Computed values

| Crystal | System | Theory | Remark | net Ir GPC at 100 °C [atoms/nm²] |
|---|---|---|---|---|
| thermal atomic layer deposition of Ir on Ir(111) from Ir(CH2CHCH2)(CO)3 and H2, with Ir(CH2CHCH2)(CO)3 dosed first | doses: 10 Pa for 2 s then 100 Pa for 10 s, with 5 s purges | a mean-field microkinetic model on r²SCAN+rVV10//rev-vdW-DF2 (worse than guessing on published processes) | this model missed its lab check; the model has no sink for the precursor's carbon, so any that stays limits growth; no growth of Ir; that may be false, as this functional puts deposition too far uphill | 0.10 |